{"formula": "GeSi2", "sg": "I41/amd", "xc": "GW (G0W0 from PBE)", "theoretical band-gap energy [eV]": 0.96}
{"formula": "SbNbC2", "case": "sheet, two layers, turned 180°, Sb over Sb", "xc": "PET-OMat-S+D3(BJ) (machine-learned potential)", "bilayer binding energy [J/m2]": 0.640}
{"formula": "cadmium zinc sulfide CdZnS2", "sg": "P-4m2", "xc": "revPBE", "average volume per atom [Å^3/atom]": 23.5}
{"formula": "B2TaNbO8", "sg": "I-4m2", "case": "m/n superlattice, m = 1, n = 1", "xc": "PBE0@PBE", "theoretical band-gap energy [eV]": 5.80}
{"formula": "Ge4SSe2Te", "sg": "Pm", "xc": "LDA", "theoretical band-gap energy [eV]": 0.42}
{"formula": "GaAlSb2", "sg": "R3m", "xc": "LAK", "remark": "doubtful: it includes the strain energy of another functional's geometry", "heat of formation [eV/atom]": -0.27}
{"formula": "Ru-Rh-Co-Ni compound RuRhCoNi", "sg": "Pc", "case": "m/n superlattice, m = 2, n = 2", "xc": "PBEsol", "average volume per atom [Å^3/atom]": 12.1}
{"formula": "Hf2Ti2CN", "sg": "I-4m2", "case": "1 + 1 superlattice", "xc": "PET-OMAD-S (machine-learned potential)", "G_VRH [GPa]": 92.73, "E_VRH [GPa]": 232.1, "elastic stiffness constant C11 [GPa]": 354.7, "elastic stiffness constant C12 [GPa]": 100.7, "elastic stiffness constant C13 [GPa]": 86.75, "elastic stiffness constant C33 [GPa]": 199.3}
{"formula": "TiNbCN", "sg": "P3m1", "xc": "r²SCAN", "heat of formation [eV/atom]": -1.18}
{"formula": "HfZr2MoC4", "sg": "Cm", "xc": "r²SCAN", "average volume per atom [Å^3/atom]": 12.8}
{"formula": "Ni-Cu-Al-In compound Ni2Cu2AlIn", "sg": "P3m1", "case": "m/n superlattice, m = 1, n = 1", "xc": "PET-OMat-S (machine-learned potential)", "elastic stiffness constant C44 [GPa]": 51.49}
{"formula": "GaBP2O8", "sg": "P-4", "case": "m/n superlattice, m = 2, n = 2", "xc": "PBEsol", "average volume per atom [Å^3/atom]": 12.4}
{"formula": "SnTe2", "case": "sheet, two layers, parallel, Te over Te", "xc": "RPBE+D3", "theoretical band-gap energy [eV]": 0.00}
{"formula": "AsSbSe2Te", "case": "nanosheet, 2L, θ = 180°, Se atop As", "xc": "r²SCAN", "remark": "doubtful", "E_vac − E_VBM [eV]": 5.41}
{"formula": "strontium magnesium zinc fluoride Sr2MgZnF8", "sg": "P4/mmm", "case": "m/n superlattice, m = 1, n = 1", "xc": "PBEsol", "density [g cm⁻³]": 4.445, "average nearest-neighbor distance [Å]": 2.273, "cell length a [Å]": 3.761, "lattice constant c [Å]": 11.01, "mean Mg–neighbor distance (8 nearest neighbors) [Å]": 2.243, "mean Zn–neighbor distance (8 nearest neighbors) [Å]": 2.244}
{"formula": "WS2 (tungsten disulfide)", "case": "nanosheet", "xc": "HSEsol", "theoretical direct band gap [eV]": 2.427}
{"formula": "InGaSTe", "case": "nanosheet, 2L, θ = 180°, S atop Te", "xc": "LDA", "theoretical direct band gap [eV]": 0.783}
{"formula": "BiOCl (bismuth chloride oxide)", "sg": "P4/nmm", "xc": "PBE", "remark": "doubtful: it includes the strain energy of another functional's geometry", "heat of formation [eV/atom]": -1.21, "experiment": "formation enthalpy -87.3 kcal/mol (298 K)"}
{"formula": "Mg2SeS", "sg": "P4/mmm", "case": "m/n superlattice, m = 3, n = 3", "xc": "PBE+D3(BJ)", "theoretical band-gap energy [eV]": 2.17}
{"formula": "SnC", "sg": "P63mc", "xc": "PBEsol", "direction-averaged hole mass m_h (harmonic mean) [m₀]": 0.181}
{"formula": "Sb2Te3", "case": "sheet, two layers, parallel, Te over Te", "xc": "PBE+D3(BJ)", "cell length a [Å]": 4.233, "average nearest-neighbor distance [Å]": 3.024, "geometric thickness (center to center of the outermost atoms) [Å]": 18.54, "distance between the centres of the two layers [Å]": 11.13}
{"formula": "HfTiSi2", "sg": "P21/m", "xc": "r²SCAN", "average volume per atom [Å^3/atom]": 15.9}
{"formula": "Co2NiCu", "sg": "P2/m", "xc": "PBEsol", "density of states N(E) averaged over approximately E_F ± 0.4 eV [states/eV per atom]": 1.201, "spin polarisation of the electronic states near the Fermi level [%]": -65.67, "maximum spin magnetic moment on a single atom [μB]": 1.605}
{"formula": "FeCoPt", "sg": "I4mm", "xc": "PBEsol", "density of states N(E) averaged over approximately E_F ± 0.4 eV [states/eV per atom]": 1.146, "spin polarisation of the electronic states near the Fermi level [%]": -45.22, "maximum spin magnetic moment on a single atom [μB]": 2.723}